Q: What does BEEF-vdW give for MoPdSe4 (P21/c) (remark: doubtful: the cell and its end members may not have kept one structure)?
A: The PdSe2–MoSe2 mixing energy (Pbca endmembers as reference) is -37.69 meV atom⁻¹.